## NaTl2InF6 in Fm-3m
r2SCAN+rVV10 results
density: 6.94 g/cm³
energy above competing phases: -40 meV/atom
cohesive energy: 3.95 eV/atom

## Lu(SeO3)F in P2_1/m
r2SCAN meta-GGA results
density: 5.56 g/cm³
energy above competing phases: 2 meV/atom
cohesive energy: 5.25 eV/atom

## Sc2Ga3 in Fdd2
r2SCAN meta-GGA results
density: 5.43 g/cm³
energy above competing phases: 19 meV/atom
cohesive energy: 3.96 eV/atom
states at Fermi level: 0.65 per eV per atom

## Mn2O2F in Imma
r2SCAN meta-GGA results
density: 4.86 g/cm³
energy above competing phases: 50 meV/atom
cohesive energy: 4.88 eV/atom
states at Fermi level: 0.21 per eV per atom

## As2SO4F4 in P-4
r2SCAN+rVV10 results
density: 3.14 g/cm³
energy above competing phases: 30 meV/atom
cohesive energy: 3.94 eV/atom

## As2S in P-1
r2SCAN+rVV10 results
density: 4.10 g/cm³
cohesive energy: 3.10 eV/atom

## TlBa2TaO6 in R-3
r2SCAN meta-GGA results
density: 8.39 g/cm³
energy above competing phases: -38 meV/atom
cohesive energy: 5.79 eV/atom

## Li3Ru6Zn2P6 in I4mm
r2SCAN meta-GGA results
density: 6.22 g/cm³
energy above competing phases: 22 meV/atom
cohesive energy: 4.52 eV/atom
states at Fermi level: 0.42 per eV per atom

## Sr2Pd2Sb in C2/c
r2SCAN+rVV10 results
density: 6.86 g/cm³
energy above competing phases: 55 meV/atom
cohesive energy: 3.98 eV/atom
states at Fermi level: 0.41 per eV per atom

## Sr2AgO3 in Immm
r2SCAN meta-GGA results
density: 5.85 g/cm³
energy above competing phases: -10 meV/atom
cohesive energy: 4.61 eV/atom
states at Fermi level: 0.10 per eV per atom

## K2WF7 in P2_1
r2SCAN+U results
density: 3.61 g/cm³
energy above competing phases: 8 meV/atom

## CsCuI2 in C2/c
r2SCAN+rVV10 results
density: 4.86 g/cm³
energy above competing phases: 26 meV/atom
cohesive energy: 2.93 eV/atom

## Co3V3S8 in R-3m
r2SCAN meta-GGA results
density: 4.13 g/cm³
energy above competing phases: 45 meV/atom
cohesive energy: 4.58 eV/atom

## ferrous oxide (FeO) in Fddd
r2SCAN+U results
density: 3.86 g/cm³
energy above competing phases: 128 meV/atom
measured: FeO (wüstite, Fm-3m): density = 5.7 g/cm³

## MgAl2Ge2 in P-3m1
r2SCAN meta-GGA results
density: 3.78 g/cm³
energy above competing phases: -25 meV/atom
cohesive energy: 3.46 eV/atom
states at Fermi level: 0.09 per eV per atom

## ReIrGa2Al2 in F222
r2SCAN meta-GGA results
density: 11.15 g/cm³
energy above competing phases: 16 meV/atom
cohesive energy: 5.09 eV/atom